According to r2SCAN, cubic Ir4NaP12 (space group No. 204) has a lightness (L*) of 66, an a* coordinate in CIELAB color space of 0.00, a b* value of -6 and a CIELAB chroma of 6.

At the r2SCAN level, Pd12CuB4 (space group Im-3) shows a lightness (L*) of 80, an a* coordinate in CIELAB color space of -3, a b* value of 9 and a CIELAB chroma of 10.

According to r2SCAN, cubic IrMoTiV (space group No. 216) has a lightness (L*) of 82, an a* coordinate in CIELAB color space of 2, a b* value of -3 and a CIELAB chroma of 3.

According to r2SCAN, rhombohedral Al2Ba3Pd7 (space group No. 166) has a lightness (L*) of 76, an a* coordinate in CIELAB color space of 1, a b* value of 0.00 and a CIELAB chroma of 1.

At the r2SCAN level, tetragonal InIr8 (space group No. 139) shows a lightness (L*) of 86, an a* coordinate in CIELAB color space of 0.00, a b* value of 4 and a CIELAB chroma of 4.

At the r2SCAN level, orthorhombic AlAuZn (space group No. 70) shows a lightness (L*) of 93, an a* coordinate in CIELAB color space of -5, a b* value of 21 and a CIELAB chroma of 21.

At the r2SCAN level, tetragonal B4Y (space group No. 127) shows a lightness (L*) of 65, an a* coordinate in CIELAB color space of 7, a b* value of 1 and a CIELAB chroma of 7.

According to r2SCAN, monoclinic Eu3Ga2 (space group No. 15) has a lightness (L*) of 76, an a* coordinate in CIELAB color space of 1, a b* value of 6 and a CIELAB chroma of 6.

At the r2SCAN level, FeRhAu2 (space group P4mm) shows a lightness (L*) of 83, an a* coordinate in CIELAB color space of 1, a b* value of 1 and a CIELAB chroma of 1.

At the r2SCAN level, rhombohedral Pd2Si (space group No. 166) shows a lightness (L*) of 78, an a* coordinate in CIELAB color space of -5, a b* value of 10 and a CIELAB chroma of 11.

According to r²SCAN+rVV10, trigonal GaInTe (space group No. 156) has a lightness (L*) of 87, an a* coordinate in CIELAB color space of 3, a b* value of -2 and a CIELAB chroma of 3.

According to r2SCAN, tetragonal Au4CuSi (space group No. 123) has a lightness (L*) of 88, an a* coordinate in CIELAB color space of 2, a b* value of 9 and a CIELAB chroma of 10.

According to r2SCAN, La2Ni4PdGe3 (space group P-4m2) has a lightness (L*) of 78, an a* coordinate in CIELAB color space of 0.00, a b* value of 10 and a CIELAB chroma of 10.

According to r2SCAN, monoclinic BC2La2 (space group No. 12) has a lightness (L*) of 53, an a* coordinate in CIELAB color space of 3, a b* value of -4 and a CIELAB chroma of 5.

At the r2SCAN level, orthorhombic AuLa2Sn (space group No. 38) shows a lightness (L*) of 76, an a* coordinate in CIELAB color space of -1, a b* value of 3 and a CIELAB chroma of 3.

At the r2SCAN level, orthorhombic Ir2S2Sc7 (space group No. 44) shows a lightness (L*) of 70, an a* coordinate in CIELAB color space of 4, a b* value of 8 and a CIELAB chroma of 9.

At the r2SCAN level, orthorhombic Mo2N (space group No. 60) shows a lightness (L*) of 80, an a* coordinate in CIELAB color space of 2, a b* value of 2 and a CIELAB chroma of 3.

At the r2SCAN level, hexagonal BaRhZn (space group No. 187) shows a lightness (L*) of 76, an a* coordinate in CIELAB color space of 0.00, a b* value of 1 and a CIELAB chroma of 1.

According to r2SCAN, ScPd2Cd (space group Fm-3m) has a lightness (L*) of 67, an a* coordinate in CIELAB color space of 3, a b* value of -1 and a CIELAB chroma of 3.

According to r2SCAN, monoclinic CCl8Sc5 (space group No. 12) has a lightness (L*) of 57, an a* coordinate in CIELAB color space of -19, a b* value of 22 and a CIELAB chroma of 29.

At the r2SCAN level, rhombohedral Au6Ba2InSi (space group No. 166) shows a lightness (L*) of 80, an a* coordinate in CIELAB color space of 2, a b* value of 8 and a CIELAB chroma of 8.

At the r2SCAN level, trigonal HfMnSb2 (space group No. 164) shows a lightness (L*) of 72, an a* coordinate in CIELAB color space of 1, a b* value of -2 and a CIELAB chroma of 3.

At the r2SCAN level, tetragonal Mg5PbPd (space group No. 123) shows a lightness (L*) of 87, an a* coordinate in CIELAB color space of 0.00, a b* value of -1 and a CIELAB chroma of 1.

At the r2SCAN level, cubic GaPdPtZn (space group No. 216) shows a lightness (L*) of 78, an a* coordinate in CIELAB color space of 8, a b* value of 22 and a CIELAB chroma of 23.